{"compound": "MgTeO4", "space_group": "P2/c", "system": "at 300 K", "method": "r2SCAN meta-GGA", "intragranular κ_lat along the a axis (grain size 100 nm) [W m⁻¹ K⁻¹]": 6.6, "b-axis lattice thermal conductivity of a single 100 nm grain [W m⁻¹ K⁻¹]": 6.5, "c-axis κph within one 100 nm crystallite [W m⁻¹ K⁻¹]": 9.4}
{"compound": "ScPSe₄", "space_group": "C2/m", "system": "T/K = 600", "method": "r2SCAN+rVV10", "intragranular κ_lat along the a axis (grain size 100 nm) [W m⁻¹ K⁻¹]": 1.4, "b-axis lattice thermal conductivity of a single 100 nm grain [W m⁻¹ K⁻¹]": 0.74, "c-axis κph within one 100 nm crystallite [W m⁻¹ K⁻¹]": 0.31}
{"compound": "stibivanite-2O (VSb₂O₅)", "system": "T/K = 300", "method": "r2SCAN+U", "intragranular κ_lat along the a axis (grain size 100 nm) [W m⁻¹ K⁻¹]": 4.0, "b-axis lattice thermal conductivity of a single 100 nm grain [W m⁻¹ K⁻¹]": 1.5, "c-axis κph within one 100 nm crystallite [W m⁻¹ K⁻¹]": 0.82}
{"compound": "Ba3Si2As4", "space_group": "C2/c", "system": "at 600 K", "method": "r2SCAN+rVV10", "intragranular κ_lat along the a axis (grain size 100 nm) [W m⁻¹ K⁻¹]": 0.68, "b-axis lattice thermal conductivity of a single 100 nm grain [W m⁻¹ K⁻¹]": 0.57, "c-axis κph within one 100 nm crystallite [W m⁻¹ K⁻¹]": 0.59}
{"compound": "TiP₂S₆", "space_group": "Fdd2", "system": "T/K = 600", "method": "r2SCAN meta-GGA", "intragranular κ_lat along the a axis (grain size 100 nm) [W m⁻¹ K⁻¹]": 0.61, "b-axis lattice thermal conductivity of a single 100 nm grain [W m⁻¹ K⁻¹]": 1.3, "c-axis κph within one 100 nm crystallite [W m⁻¹ K⁻¹]": 1.4}
{"compound": "weberite-type Ba₂U₂O₇", "system": "T/K = 300", "method": "r2SCAN+U", "intragranular κ_lat along the a axis (grain size 100 nm) [W m⁻¹ K⁻¹]": 1.5, "b-axis lattice thermal conductivity of a single 100 nm grain [W m⁻¹ K⁻¹]": 1.5, "c-axis κph within one 100 nm crystallite [W m⁻¹ K⁻¹]": 1.4}
{"compound": "ordered ZnSn₀.₅Si₀.₅P₂", "space_group": "I-4", "system": "T/K = 300", "method": "r2SCAN meta-GGA", "intragranular κ_lat along the a axis (grain size 100 nm) [W m⁻¹ K⁻¹]": 6.8, "b-axis lattice thermal conductivity of a single 100 nm grain [W m⁻¹ K⁻¹]": 6.8, "c-axis κph within one 100 nm crystallite [W m⁻¹ K⁻¹]": 5.9}
{"compound": "BiInTa₂O₈", "space_group": "P-1", "system": "T/K = 600", "method": "r2SCAN meta-GGA", "intragranular κ_lat along the a axis (grain size 100 nm) [W m⁻¹ K⁻¹]": 1.5, "b-axis lattice thermal conductivity of a single 100 nm grain [W m⁻¹ K⁻¹]": 1.4, "c-axis κph within one 100 nm crystallite [W m⁻¹ K⁻¹]": 1.5}
{"compound": "Ba₃YScS₆", "space_group": "R-3c", "system": "T/K = 300", "method": "r2SCAN+rVV10", "intragranular κ_lat along the a axis (grain size 100 nm) [W m⁻¹ K⁻¹]": 1.3, "b-axis lattice thermal conductivity of a single 100 nm grain [W m⁻¹ K⁻¹]": 1.3, "c-axis κph within one 100 nm crystallite [W m⁻¹ K⁻¹]": 2.3}
{"compound": "La3WO6Cl3", "space_group": "P63/m", "system": "at 300 K", "method": "r2SCAN meta-GGA", "intragranular κ_lat along the a axis (grain size 100 nm) [W m⁻¹ K⁻¹]": 1.6, "b-axis lattice thermal conductivity of a single 100 nm grain [W m⁻¹ K⁻¹]": 1.6, "c-axis κph within one 100 nm crystallite [W m⁻¹ K⁻¹]": 4.0}
{"compound": "MgMnO₃", "space_group": "Pnma", "system": "T/K = 600", "method": "r2SCAN+U", "intragranular κ_lat along the a axis (grain size 100 nm) [W m⁻¹ K⁻¹]": 3.3, "b-axis lattice thermal conductivity of a single 100 nm grain [W m⁻¹ K⁻¹]": 3.6, "c-axis κph within one 100 nm crystallite [W m⁻¹ K⁻¹]": 3.1}
{"compound": "Ba₂P₇Cl", "space_group": "P2₁/m", "system": "T/K = 300", "method": "r2SCAN+rVV10", "intragranular κ_lat along the a axis (grain size 100 nm) [W m⁻¹ K⁻¹]": 0.42, "b-axis lattice thermal conductivity of a single 100 nm grain [W m⁻¹ K⁻¹]": 0.43, "c-axis κph within one 100 nm crystallite [W m⁻¹ K⁻¹]": 0.47}
{"compound": "CaMg₂TeO₆", "space_group": "R3", "system": "T/K = 600", "method": "r2SCAN meta-GGA", "intragranular κ_lat along the a axis (grain size 100 nm) [W m⁻¹ K⁻¹]": 3.0, "b-axis lattice thermal conductivity of a single 100 nm grain [W m⁻¹ K⁻¹]": 3.0, "c-axis κph within one 100 nm crystallite [W m⁻¹ K⁻¹]": 2.5}
{"compound": "MnTa2O6", "space_group": "P42/mnm", "system": "at 300 K", "method": "r2SCAN+U", "intragranular κ_lat along the a axis (grain size 100 nm) [W m⁻¹ K⁻¹]": 5.1, "b-axis lattice thermal conductivity of a single 100 nm grain [W m⁻¹ K⁻¹]": 5.1, "c-axis κph within one 100 nm crystallite [W m⁻¹ K⁻¹]": 3.9}
{"compound": "GaAl2As3", "space_group": "Cc", "system": "at 600 K", "method": "r2SCAN meta-GGA", "intragranular κ_lat along the a axis (grain size 100 nm) [W m⁻¹ K⁻¹]": 7.4, "b-axis lattice thermal conductivity of a single 100 nm grain [W m⁻¹ K⁻¹]": 6.7, "c-axis κph within one 100 nm crystallite [W m⁻¹ K⁻¹]": 7.5}
{"compound": "ordered GaTe₀.₂₅Se₀.₇₅", "space_group": "P6₃mc", "system": "T/K = 300", "method": "r2SCAN+rVV10", "intragranular κ_lat along the a axis (grain size 100 nm) [W m⁻¹ K⁻¹]": 9.0, "b-axis lattice thermal conductivity of a single 100 nm grain [W m⁻¹ K⁻¹]": 9.0, "c-axis κph within one 100 nm crystallite [W m⁻¹ K⁻¹]": 0.34}